Relaxed structures from a DFT study of these cases:
- an O vacancy with added H near the interface of amorphous SiO2 on β-Ga2O3(-201)
- an O vacancy near the interface of amorphous SiO2 on β-Ga2O3(-201)

They can include metastable forms and reference structures, such as a clean host or a free molecule. Learned potentials proposed many of the starting structures, and made any amorphous part.

A periodic cell (Ga60HO155Si33, charge +1), relaxed in r2SCAN:
249
Lattice="10.5862 0 0 0.3246 10.5813 0 0 0 27.0751" pbc="T T T"
Ga 4.092 6.85 0.302
Ga 7.993 0.611 0.373
Ga 10.264 2.904 0.633
Ga 1.757 4.777 0.687
O 9.781 1.121 0.846
O 3.509 5.181 0.856
O 5.817 7.188 0.901
O 8.049 9.412 0.898
O 1.42 3.047 1.138
O 8.967 6.548 1.051
O 2.065 0.346 1.231
Ga 6.374 8.854 1.306
O 10.758 8.899 1.268
O 6.946 1.652 1.425
O 3.032 8.013 1.391
O 4.114 2.395 1.486
O 6.294 4.49 1.463
O 5.135 10.127 1.528
O 9.075 3.867 1.584
O 0.836 5.984 1.701
Ga 4.556 4.106 2.217
Ga 0.151 0.095 2.279
Ga 5.317 1.228 2.341
Ga 7.443 3.253 2.307
Ga 6.584 6.122 2.325
Ga 9.034 8.472 2.269
Ga 2.473 2.11 2.414
Ga 1.474 7.56 2.427
Ga 3.522 9.623 2.413
Ga 9.695 5.47 2.531
O 7.199 8.011 2.974
O 0.79 1.531 3.334
O 1.705 9.325 3.335
O 9.526 10.065 3.271
O 2.983 3.688 3.42
O 5.081 5.692 3.394
O 10.04 7.297 3.418
O 3.487 0.757 3.468
O 5.785 2.89 3.463
O 7.956 5.327 3.45
O 6.358 0.121 3.654
O 8.525 2.3 3.678
O 4.527 8.559 3.688
O 10.707 4.4 3.756
O 2.306 6.556 3.808
Ga 8.032 0.618 4.166
Ga 10.228 2.695 4.202
Ga 1.84 4.831 4.234
Ga 6.194 9.056 4.247
Ga 4.039 6.887 4.253
Ga 1.543 9.429 5.219
Ga 3.416 0.948 5.305
Ga 5.596 3.092 5.264
Ga 7.778 5.229 5.285
Ga 9.938 7.322 5.278
O 5.091 1.428 5.899
O 7.278 3.569 5.893
O 9.456 5.662 5.919
O 1.018 7.788 5.88
O 3.208 9.857 5.865
O 0.061 0.042 6.028
O 6.587 6.42 6.024
O 8.733 8.52 5.99
O 7.895 0.727 6.057
O 2.265 2.149 6.105
O 10.097 2.818 6.087
O 4.439 4.261 6.088
O 1.674 4.92 6.108
O 3.848 7.04 6.104
O 6.021 9.178 6.078
Ga 9.398 10.04 7.023
Ga 6.105 0.368 7.112
Ga 0.706 1.564 7.086
Ga 8.31 2.465 7.069
Ga 2.9 3.677 7.119
Ga 10.514 4.549 7.109
Ga 5.052 5.802 7.083
Ga 2.081 6.673 7.073
Ga 7.205 7.934 7.08
Ga 4.236 8.809 7.101
O 9.506 1.225 8.094
O 3.268 5.419 8.111
O 5.453 7.562 8.079
O 2.693 8.197 8.123
O 7.627 9.688 8.075
O 4.868 10.355 8.125
O 6.796 1.878 8.197
O 1.098 3.322 8.185
O 8.959 3.949 8.199
O 0.544 6.079 8.155
O 6.082 4.742 8.331
O 8.245 6.849 8.3
O 10.397 8.977 8.29
O 1.698 0.504 8.352
O 3.92 2.63 8.409
Ga 9.945 7.286 8.829
Ga 7.771 5.172 8.862
Ga 1.522 9.394 8.851
Ga 3.39 0.946 8.969
Ga 5.609 3.073 8.957
Ga 9.36 1.352 9.917
Ga 3.077 5.551 9.945
Ga 5.251 7.717 9.92
Ga 7.422 9.838 9.921
Ga 0.944 3.429 10.051
O 4.77 6.02 10.441
O 6.967 8.128 10.421
O 9.114 10.304 10.477
O 0.393 1.788 10.632
O 2.618 3.905 10.633
O 7.635 5.254 10.748
O 9.81 7.301 10.696
O 4.16 8.941 10.673
O 1.312 9.437 10.696
O 5.953 0.379 10.783
O 3.146 1.156 10.793
O 5.657 3.266 10.845
O 1.987 6.775 10.769
O 10.345 4.524 11.062
O 8.345 2.33 11.377
Ga 7.968 7.069 11.598
Ga 10.223 9.151 11.6
Ga 5.668 5.001 11.725
Ga 0.487 6.172 11.739
Ga 2.685 8.358 11.742
Ga 1.496 0.671 11.883
Ga 6.404 1.795 11.939
Ga 3.557 2.807 11.992
Ga 8.679 4.209 11.97
Ga 4.649 10.441 11.951
O 8.655 8.647 12.486
O 6.373 6.464 12.629
O 10.403 0.136 12.659
O 2.937 9.991 12.698
O 4.766 1.593 12.783
O 4.228 4.42 12.847
O 0.698 7.848 12.84
Ga 9.1 1.308 12.902
O 1.956 2.286 12.925
O 1.464 5.15 13.046
O 8.964 5.939 12.962
O 3.664 7.274 12.98
O 5.698 9.371 13.163
O 7.446 0.739 13.352
O 9.757 2.956 13.626
Ga 3.135 5.696 13.644
Ga 7.467 9.499 13.56
Ga 5.381 7.64 13.718
Ga 1.001 3.529 13.802
Si 8.4 6.578 14.447
H 9.332 3.095 14.501
O 7.36 7.844 14.532
Si 0.556 7.894 14.477
Si 6.948 3.878 14.772
O 0.86 9.395 14.942
O 9.768 7.235 15.046
O 1.665 6.875 15.077
O 7.786 5.265 15.194
O 4.794 7.246 15.389
O 7.753 2.594 15.505
O 0.72 4.214 15.47
O 9.226 0.378 15.616
O 5.498 3.934 15.568
O 3.136 5.148 15.65
Si 1.503 5.52 15.982
Si 0.464 10.441 16.104
O 1.096 1.168 16.289
Si 8.088 1.27 16.402
O 3.179 2.793 16.422
Si 4.157 4.075 16.439
Si 4.821 8.045 16.756
O 3.868 9.383 16.834
O 6.811 0.385 16.868
O 6.348 8.507 17.123
Si 2.068 2.013 17.312
O 0.941 5.955 17.397
O 0.502 9.547 17.434
O 8.887 1.705 17.724
O 4.418 4.569 17.959
O 4.216 7.142 17.975
Si 6.719 9.818 17.989
O 2.969 1.058 18.22
O 8.091 4.141 18.166
O 1.246 2.967 18.333
Si 3.776 10.117 18.293
O 9.107 6.439 18.68
Si 4.835 5.915 18.812
O 6.438 6.116 18.765
Si 10.725 6.285 18.776
O 5.333 10.151 18.816
Si 8.417 2.728 18.872
Si 0.973 9.215 18.952
O 7.974 9.558 18.99
Si 7.868 5.467 19.077
O 2.565 9.435 19.151
O 0.712 7.672 19.319
O 7.032 2.21 19.544
Si 0.578 3.454 19.746
O 0.488 5.067 19.757
O 10.528 10.124 19.824
O 9.675 2.829 19.875
O 4.28 5.928 20.328
Si 8.978 9.82 20.253
O 7.857 4.986 20.62
Si 6.908 1.573 21.044
O 8.076 0.475 21.093
O 1.381 3.063 21.065
O 5.459 0.897 21.269
O 9.074 8.579 21.292
O 3.284 10.312 21.722
Si 4.363 5.614 21.937
Si 7.269 4.371 22.008
O 7.297 2.753 22.07
Si 4.113 0.838 22.166
O 3.527 2.324 22.188
O 5.705 4.742 22.157
Si 2.316 3.358 22.348
O 2.999 4.822 22.333
O 0.858 8.819 22.527
Si 9.796 8.685 22.752
Si 2.139 9.802 22.82
O 4.492 6.9 22.918
O 8.245 4.947 23.148
O 1.167 0.608 23.31
O 9.255 10.037 23.484
O 9.29 7.376 23.564
O 4.541 0.521 23.691
O 1.449 3.121 23.724
O 3.042 9.208 24.019
Si 8.247 6.242 24.118
O 6.708 6.651 24.256
Si 0.903 1.747 24.401
Si 5.197 7.193 24.383
Si 4.383 9.907 24.646
O 5.503 8.772 24.669
O 9.91 1.625 24.754
Si 8.98 0.263 24.884
O 8.71 5.811 25.59
O 4.254 6.677 25.578
O 7.662 0.738 25.66
O 1.65 1.451 25.827
O 9.912 9.709 25.898
O 4.065 10.492 26.126
O 0.228 7.238 26.307
O 1.791 9.392 26.336
Si 2.244 0.188 26.669
O 10.704 4.642 26.709
Si 0.358 8.792 26.686
Si 9.777 6.05 26.753

A periodic cell (Ga60HO155Si33, charge +1), relaxed in r2SCAN:
249
Lattice="10.5862 0 0 0.3246 10.5813 0 0 0 27.0751" pbc="T T T"
Ga 4.098 6.839 0.301
Ga 7.996 0.6 0.371
Ga 10.265 2.896 0.632
Ga 1.762 4.768 0.687
O 9.782 1.115 0.849
O 3.513 5.172 0.859
O 5.821 7.177 0.906
O 8.052 9.401 0.898
O 1.42 3.041 1.143
O 8.974 6.545 1.056
O 2.066 0.34 1.232
Ga 6.377 8.844 1.306
O 10.765 8.89 1.269
O 6.947 1.642 1.421
O 3.036 8.004 1.387
O 4.116 2.386 1.482
O 6.297 4.482 1.466
O 5.138 10.116 1.525
O 9.077 3.859 1.586
O 0.84 5.973 1.705
Ga 4.559 4.095 2.216
Ga 0.153 0.085 2.278
Ga 5.318 1.217 2.336
Ga 7.445 3.24 2.304
Ga 6.585 6.112 2.331
Ga 9.037 8.458 2.265
Ga 2.475 2.099 2.412
Ga 1.478 7.553 2.424
Ga 3.523 9.615 2.409
Ga 9.696 5.461 2.533
O 7.201 8.001 2.978
O 0.791 1.521 3.334
O 1.707 9.317 3.332
O 9.528 10.052 3.27
O 2.987 3.678 3.418
O 5.085 5.68 3.401
O 10.04 7.287 3.419
O 3.489 0.747 3.463
O 5.786 2.877 3.459
O 7.958 5.318 3.456
O 6.358 0.111 3.65
O 8.523 2.287 3.678
O 4.528 8.551 3.685
O 10.705 4.391 3.76
O 2.31 6.549 3.804
Ga 8.034 0.603 4.163
Ga 10.227 2.684 4.199
Ga 1.841 4.824 4.224
Ga 6.194 9.047 4.246
Ga 4.041 6.879 4.252
Ga 1.537 9.424 5.215
Ga 3.409 0.939 5.299
Ga 5.594 3.076 5.258
Ga 7.776 5.215 5.289
Ga 9.937 7.314 5.276
O 5.085 1.412 5.893
O 7.273 3.556 5.894
O 9.45 5.658 5.928
O 1.019 7.78 5.873
O 3.204 9.848 5.858
O 0.051 0.037 6.017
O 6.59 6.407 6.038
O 8.732 8.5 6.006
O 7.886 0.702 6.054
O 2.25 2.141 6.083
O 10.083 2.812 6.083
O 4.444 4.249 6.09
O 1.677 4.916 6.098
O 3.853 7.033 6.104
O 6.017 9.163 6.078
Ga 9.394 10.035 7.027
Ga 6.097 0.344 7.107
Ga 0.694 1.556 7.08
Ga 8.307 2.449 7.066
Ga 2.888 3.668 7.099
Ga 10.508 4.538 7.101
Ga 5.053 5.79 7.085
Ga 2.085 6.668 7.063
Ga 7.204 7.919 7.088
Ga 4.229 8.803 7.098
O 9.492 1.214 8.093
O 3.276 5.415 8.104
O 0.552 6.067 8.141
O 5.452 7.558 8.089
O 2.689 8.193 8.12
O 7.609 9.653 8.088
O 4.855 10.347 8.122
O 6.787 1.855 8.172
O 1.093 3.315 8.158
O 8.948 3.941 8.203
O 1.69 0.496 8.335
O 8.23 6.838 8.349
O 10.403 8.963 8.268
O 3.901 2.618 8.38
O 6.079 4.738 8.351
Ga 9.953 7.275 8.797
Ga 5.597 3.047 8.904
Ga 7.769 5.149 8.906
Ga 1.515 9.392 8.851
Ga 3.372 0.943 8.96
Ga 9.315 1.359 9.929
Ga 3.079 5.543 9.933
Ga 5.232 7.721 9.918
Ga 7.418 9.792 9.936
Ga 0.922 3.439 10.022
O 9.117 10.271 10.43
O 4.766 6.029 10.466
O 6.936 8.087 10.514
O 0.369 1.802 10.604
O 2.598 3.904 10.611
O 2.012 6.799 10.739
O 9.844 7.316 10.67
O 4.143 8.939 10.675
O 1.3 9.456 10.695
O 5.935 0.337 10.769
O 3.118 1.161 10.783
O 5.63 3.211 10.781
O 7.599 5.248 10.822
O 10.325 4.605 10.938
O 8.269 2.314 11.301
Ga 8.117 7.069 11.534
Ga 5.641 4.893 11.636
Ga 10.224 9.221 11.617
Ga 0.528 6.186 11.691
Ga 2.654 8.386 11.741
Ga 1.46 0.714 11.905
Ga 6.409 1.765 11.903
Ga 4.623 10.461 11.92
Ga 3.504 2.788 12.004
Ga 8.772 4.153 11.997
O 8.665 8.659 12.47
O 10.362 0.194 12.664
O 2.92 10.014 12.694
O 4.761 1.591 12.752
O 4.195 4.397 12.797
O 6.184 6.336 12.798
O 0.701 7.875 12.827
O 1.91 2.308 12.94
Ga 9.098 1.423 12.991
O 1.423 5.154 13.009
O 8.892 5.999 12.967
O 3.604 7.284 13.002
O 5.685 9.384 13.142
O 7.447 0.738 13.328
O 9.671 3.125 13.365
H 6.541 5.777 13.512
Ga 7.466 9.504 13.535
Ga 3.103 5.657 13.607
Ga 0.838 3.544 13.764
Ga 5.231 7.757 13.796
Si 8.435 6.625 14.487
O 7.34 7.849 14.502
Si 0.587 7.924 14.469
Si 6.992 3.852 14.807
O 0.908 9.419 14.939
O 1.663 6.871 15.057
O 9.785 7.308 15.06
O 7.78 5.31 15.2
O 0.721 4.221 15.455
O 4.764 7.277 15.452
O 9.256 0.396 15.609
O 7.686 2.56 15.559
O 5.519 3.984 15.578
O 3.143 5.152 15.62
Si 1.507 5.514 15.964
Si 0.491 10.459 16.106
O 1.135 1.169 16.311
Si 8.112 1.266 16.42
O 3.205 2.805 16.426
Si 4.169 4.096 16.43
Si 4.819 8.07 16.823
O 6.854 0.355 16.897
O 3.88 9.414 16.872
O 6.356 8.502 17.162
Si 2.097 2.033 17.321
O 0.959 5.961 17.386
O 0.51 9.555 17.432
O 8.923 1.696 17.74
O 4.402 4.598 17.956
O 4.216 7.17 18.038
Si 6.739 9.814 18.023
O 8.112 4.136 18.175
O 3.003 1.098 18.251
O 1.266 2.988 18.335
Si 3.792 10.153 18.33
O 9.12 6.439 18.675
Si 4.842 5.917 18.831
O 6.447 6.105 18.765
Si 10.742 6.292 18.764
O 5.352 10.162 18.846
Si 8.449 2.724 18.878
Si 0.981 9.228 18.951
O 7.983 9.537 19.027
Si 7.883 5.465 19.079
O 2.567 9.472 19.168
O 0.728 7.681 19.305
O 7.065 2.202 19.553
Si 0.603 3.47 19.749
O 0.508 5.083 19.756
O 10.537 10.128 19.832
O 9.703 2.84 19.887
Si 8.994 9.814 20.276
O 4.301 5.91 20.35
O 7.868 4.996 20.626
O 8.089 0.466 21.12
Si 6.933 1.575 21.055
O 1.412 3.082 21.067
O 5.476 0.916 21.278
O 9.103 8.568 21.307
O 3.309 10.319 21.733
Si 7.291 4.375 22.015
Si 4.385 5.611 21.96
O 7.326 2.757 22.077
Si 4.136 0.844 22.181
O 3.539 2.325 22.221
O 5.727 4.74 22.185
Si 2.33 3.365 22.363
O 3.02 4.826 22.366
O 0.886 8.815 22.537
Si 9.826 8.677 22.764
Si 2.163 9.805 22.827
O 4.515 6.906 22.928
O 8.271 4.95 23.153
O 1.183 0.607 23.319
O 9.279 10.029 23.492
O 9.323 7.371 23.582
O 4.577 0.513 23.7
O 1.448 3.124 23.73
O 3.066 9.211 24.027
Si 8.269 6.243 24.124
O 6.732 6.662 24.256
Si 0.909 1.747 24.404
Si 5.218 7.192 24.394
O 5.517 8.769 24.705
Si 4.404 9.909 24.659
O 9.916 1.622 24.759
Si 8.991 0.258 24.888
O 8.717 5.806 25.599
O 4.274 6.658 25.581
O 7.668 0.73 25.658
O 1.652 1.454 25.834
O 9.917 9.705 25.908
O 4.072 10.503 26.132
O 0.24 7.232 26.312
O 1.799 9.39 26.334
Si 2.248 0.189 26.67
O 10.71 4.635 26.712
Si 0.368 8.787 26.687
Si 9.786 6.045 26.758

A periodic cell (Ga60HO155Si33, charge +3), relaxed in HSE06:
249
Lattice="10.5862 0 0 0.3246 10.5813 0 0 0 27.0751" pbc="T T T"
Ga 8.023 0.585 0.347
Ga 4.117 6.833 0.336
Ga 10.301 2.877 0.592
Ga 1.787 4.756 0.642
O 9.808 1.101 0.807
O 3.535 5.157 0.843
O 5.849 7.165 0.902
O 8.083 9.389 0.87
O 8.995 6.492 0.977
O 1.45 3.034 1.108
O 2.07 0.326 1.206
O 10.775 8.873 1.226
Ga 6.413 8.83 1.271
O 6.98 1.624 1.396
O 6.328 4.467 1.44
O 3.057 8.001 1.383
O 4.142 2.373 1.457
O 5.171 10.097 1.494
O 9.116 3.829 1.553
O 0.874 5.963 1.661
Ga 0.19 0.083 2.232
Ga 4.59 4.08 2.177
Ga 9.067 8.474 2.248
Ga 5.348 1.204 2.285
Ga 7.478 3.224 2.252
Ga 6.621 6.093 2.3
Ga 2.503 2.098 2.381
Ga 1.488 7.545 2.387
Ga 3.552 9.608 2.374
Ga 9.729 5.447 2.458
O 7.242 8.003 2.947
O 9.567 10.059 3.231
O 0.821 1.518 3.293
O 1.734 9.307 3.298
O 3.517 0.733 3.425
O 5.823 2.863 3.418
O 3.019 3.668 3.392
O 8.007 5.326 3.411
O 5.117 5.672 3.365
O 10.08 7.283 3.368
O 6.388 0.113 3.624
O 8.554 2.291 3.654
O 0.146 4.394 3.722
O 4.559 8.552 3.662
O 2.331 6.547 3.775
Ga 8.068 0.604 4.109
Ga 10.263 2.685 4.142
Ga 1.868 4.819 4.167
Ga 4.068 6.875 4.189
Ga 6.229 9.044 4.194
Ga 5.675 3.041 5.207
Ga 7.859 5.188 5.234
Ga 10.01 7.281 5.222
Ga 1.61 9.395 5.167
Ga 3.486 0.909 5.252
O 1.077 7.765 5.849
O 3.266 9.83 5.835
O 5.149 1.393 5.871
O 7.343 3.54 5.858
O 9.522 5.637 5.896
O 7.971 0.676 6.009
O 10.173 2.781 6.044
O 6.68 6.382 5.996
O 8.823 8.473 5.97
O 6.094 9.143 6.036
O 0.468 10.574 6.011
O 2.339 2.1 6.066
O 4.54 4.198 6.085
O 1.739 4.89 6.058
O 3.918 7.006 6.057
Ga 6.178 0.311 7.048
Ga 0.782 1.519 7.02
Ga 8.398 2.42 6.994
Ga 2.96 3.637 7.032
Ga 5.141 5.774 6.998
Ga 2.149 6.651 7.005
Ga 7.297 7.895 7.018
Ga 4.302 8.782 7.043
Ga 9.479 9.995 6.968
Ga 10.589 4.52 7.064
O 9.579 1.185 8.047
O 3.343 5.385 8.035
O 5.53 7.54 8.021
O 7.696 9.636 8.037
O 6.87 1.827 8.105
O 1.202 3.291 8.132
O 9.039 3.909 8.143
O 0.634 6.054 8.126
O 2.769 8.166 8.095
O 4.933 10.318 8.098
O 1.754 0.485 8.341
O 6.171 4.748 8.301
O 8.326 6.833 8.297
O 10.46 8.949 8.289
O 3.957 2.605 8.39
Ga 5.676 3.046 8.736
Ga 7.88 5.144 8.817
Ga 10.03 7.249 8.808
Ga 1.588 9.367 8.806
Ga 3.452 0.909 8.936
Ga 3.139 5.522 9.82
Ga 5.353 7.724 9.823
Ga 9.447 1.304 9.852
Ga 7.531 9.735 9.868
Ga 1.124 3.358 9.975
O 4.839 6.006 10.355
O 7.056 8.045 10.435
O 9.184 10.271 10.46
O 0.451 1.788 10.614
O 2.768 3.898 10.647
O 6.025 0.251 10.737
O 5.906 3.234 10.662
H 6.544 3.981 10.717
O 7.838 5.163 10.732
O 9.915 7.274 10.709
O 4.29 8.885 10.704
O 1.39 9.408 10.679
O 3.188 1.105 10.783
O 2.156 6.77 10.751
O 10.584 4.584 10.874
O 8.382 2.311 11.234
Ga 8.045 6.965 11.617
Ga 10.285 9.145 11.583
Ga 0.653 6.192 11.658
Ga 2.775 8.366 11.686
Ga 6.523 1.698 11.751
Ga 9.029 4.149 11.784
Ga 1.556 0.65 11.875
Ga 4.719 10.442 11.906
Ga 3.542 2.829 12.097
Ga 5.002 5.684 12.104
O 8.738 8.591 12.502
O 10.452 0.146 12.639
O 4.892 1.669 12.639
O 6.43 6.533 12.736
O 3.027 9.952 12.69
Ga 9.213 1.419 12.834
O 0.809 7.843 12.846
O 3.845 7.097 12.922
O 1.951 2.29 12.953
O 4.136 4.428 13.088
O 1.455 5.175 13.058
O 8.887 5.86 13.05
O 5.781 9.447 13.229
O 7.553 0.794 13.263
O 9.694 3.142 13.279
Ga 7.579 9.553 13.484
Ga 0.858 3.549 13.733
Ga 3.003 5.78 13.905
Ga 5.541 7.759 13.893
Si 8.437 6.556 14.505
Si 0.592 7.889 14.463
O 7.428 7.862 14.604
O 9.833 7.205 15.048
O 0.862 9.383 14.968
O 1.708 6.83 15.082
O 4.657 7.331 15.403
O 0.731 4.192 15.457
O 7.869 5.333 15.49
O 9.215 0.395 15.663
O 7.639 2.611 15.773
O 3.096 5.156 15.898
Si 1.434 5.487 16.047
Si 0.465 10.449 16.115
Si 7.194 4.087 16.245
O 5.581 4.155 16.22
O 1.094 1.175 16.317
Si 8.066 1.197 16.489
O 3.224 2.767 16.602
Si 4.058 4.12 16.782
Si 4.683 8.088 16.802
O 6.784 0.32 16.918
O 3.757 9.431 16.89
O 6.223 8.486 17.162
Si 2.018 2.003 17.39
O 0.772 6.014 17.371
O 0.468 9.575 17.447
O 8.829 1.662 17.831
O 7.75 4.115 17.927
O 4.053 7.164 17.985
Si 6.627 9.779 18.038
O 1.165 3 18.346
O 4.113 4.606 18.318
O 2.822 1.034 18.366
Si 3.671 10.107 18.38
O 8.983 6.288 18.627
O 6.257 6.134 18.716
Si 10.615 6.309 18.779
Si 8.288 2.722 18.883
Si 4.637 6.023 18.947
O 5.244 10.137 18.851
Si 7.665 5.494 19.044
Si 0.872 9.244 18.977
O 7.877 9.504 19.029
O 2.469 9.367 19.2
O 0.481 7.724 19.311
O 6.905 2.285 19.552
Si 0.524 3.544 19.746
O 9.538 3.112 19.77
O 0.519 5.155 19.759
O 10.433 10.182 19.812
Si 8.898 9.837 20.266
O 7.656 4.849 20.485
O 4.199 6.189 20.462
O 7.999 0.538 21.033
Si 6.8 1.595 21.057
O 1.227 3.102 21.092
O 5.369 0.911 21.241
O 9.017 8.608 21.296
O 3.224 10.321 21.691
Si 7.14 4.377 21.988
Si 4.263 5.677 22.02
Si 4.02 0.863 22.144
O 3.428 2.346 22.103
O 7.191 2.767 22.081
O 5.593 4.763 22.123
Si 2.229 3.377 22.346
O 2.906 4.846 22.316
O 0.822 8.833 22.5
Si 9.768 8.705 22.747
Si 2.101 9.812 22.811
O 8.172 5.042 23.003
O 4.444 6.913 23.015
O 1.138 0.621 23.291
O 9.222 10.062 23.448
O 9.268 7.393 23.541
O 4.47 0.569 23.659
O 1.408 3.125 23.733
O 3.023 9.226 23.992
Si 8.231 6.258 24.084
O 6.706 6.678 24.294
Si 0.867 1.742 24.397
Si 5.202 7.234 24.438
O 5.496 8.822 24.642
Si 4.357 9.938 24.62
O 9.876 1.628 24.731
Si 8.965 0.258 24.864
O 8.759 5.732 25.496
O 7.652 0.711 25.646
O 4.267 6.723 25.621
O 1.609 1.437 25.815
O 9.928 9.695 25.843
O 4.046 10.518 26.095
O 0.223 7.222 26.246
O 1.794 9.373 26.312
Si 2.226 0.176 26.646
Si 0.359 8.768 26.644
O 0.154 4.615 26.665
Si 9.8 6.009 26.684
